Ba2Bi3Pd4Sr in C222, Pb-on-Bi substitution (Pb(Bi)) (5-fold site), 1 in 9; DFT (PBEsol); N(E) within ~0.4 eV of E_F 0.488 states/eV per atom
Au2Si2Y in I4/mmm, Sb-on-Si substitution (Sb(Si)), 1 in 10; DFT (PBEsol); N(E) within ~0.4 eV of E_F 0.236 states/eV per atom
BaInMgPt2 in I-4m2, Ni-on-Pt substitution (Ni(Pt)), 25% Ni; DFT (LDA); N(E) within ~0.4 eV of E_F 0.503 states/eV per atom
full-Heusler AlCo2Fe, Ru-on-Co substitution (Ru(Co)), 25% Ru; r2SCAN+rVV10; N(E) within ~0.4 eV of E_F 0.436 states/eV per atom; spin polarization near E_F -12.56 %; net spin magnetisation per cell 9.381 μ_B; largest atomic spin magnetic moment 2.955 μ_B
C2Nb4SSn in P-6m2, neutral vacancy on the Sn sublattice (V(Sn)), 32-atom cell; hybrid DFT (HSE06); N(E) within ~0.4 eV of E_F 0.356 states/eV per atom
ordered Sn0.6Ge0.4Se2 in P-3m1, neutral Ge antisite on the Se site (Ge(Se)) (site 1 of 5), 45-atom cell; hybrid DFT (HSE06); N(E) within ~0.4 eV of E_F 0.308 states/eV per atom
C2NTa3 in Ama2; rVV10; N(E) within ~0.4 eV of E_F 0.455 states/eV per atom
ordered Ba0.5Ca0.5NiSi in P4mm, K-on-Ba substitution (K(Ba)), 1 in 4; DFT (r2SCAN); N(E) within ~0.4 eV of E_F 0.664 states/eV per atom
Ga3La4Rh in Pmm2; r2SCAN+SOC; N(E) within ~0.4 eV of E_F 0.881 states/eV per atom
CoCuPdPt in P4mm, Ni-on-Co substitution (Ni(Co)), 1 in 8; DFT (r2SCAN); N(E) within ~0.4 eV of E_F 0.689 states/eV per atom; spin polarization near E_F -52.63 %; largest atomic spin magnetic moment 2.292 μ_B
Bi5La3Mg in P6_3/mcm, Ge-on-Bi substitution (Ge(Bi)) (8-fold site), 1 in 20; r2SCAN+rVV10; N(E) within ~0.4 eV of E_F 0.567 states/eV per atom
Hf2ZrPd9 in P4/mmm, neutral Zr-on-Pd antisite (site 3 of 4), 24-atom cell; SOGGA (remark: doubtful: the average over energy may be far from the value at the Fermi level itself, and can even change the other way); N(E) within ~0.4 eV of E_F 0.383 states/eV per atom
Cu8Ni4Y in C2/m, neutral H at an interstitial site (H(i)), 26-atom cell; OFR2; N(E) within ~0.4 eV of E_F 0.581 states/eV per atom
NbSe8W3 in Imm2; GFN1-xTB (tight binding); N(E) within ~0.4 eV of E_F 0.359 states/eV per atom
CoGeSi in P4/nmm; DFT (PBEsol); N(E) within ~0.4 eV of E_F 0.461 states/eV per atom
Al5Ba3SnSr2 in P-6m2, Si-on-Al substitution (Si(Al)) (4-fold site), 1 in 20; r2SCAN+SOC; N(E) within ~0.4 eV of E_F 0.368 states/eV per atom
La7Mg in Fm-3m, neutral vacancy on the La sublattice (V(La)) (next to 12 La), 32-atom cell; DFT (PBEsol); N(E) within ~0.4 eV of E_F 1.339 states/eV per atom
RuCo2Ni2Si10 in I4/mmm; SG4; N(E) within ~0.4 eV of E_F 0.303 states/eV per atom
TaMo2S6, neutral Mo vacancy (site 1 of 2) in a sheet, 27-atom cell; DFT (r2SCAN); N(E) within ~0.4 eV of E_F 0.453 states/eV per atom
TaMo3S7Se in P3m1, As substituting for S (site 3 of 7), 1 in 28; DFT (r2SCAN); N(E) within ~0.4 eV of E_F 0.182 states/eV per atom
Ti5WZn2 in I4/mmm, Hf substituting for Ti (next to 8 Ti, 2 W and 4 Zn), 1 in 20; hybrid DFT (HSE06); N(E) within ~0.4 eV of E_F 0.807 states/eV per atom
Hf3Zr4TiN8 in P3m1, C substituting for N (site 2 of 8), 12.5% C; hybrid DFT (HSE06); N(E) within ~0.4 eV of E_F 0.184 states/eV per atom
Ca4CuNi in Pmn2_1; DFT (PBEsol); N(E) within ~0.4 eV of E_F 0.734 states/eV per atom; ΔE_mix vs. Pnma Ca2Ni and Pnma Ca2Cu -2.673 meV per atom
A15 PdV3 in Pm-3n; WC; N(E) within ~0.4 eV of E_F 1.356 states/eV per atom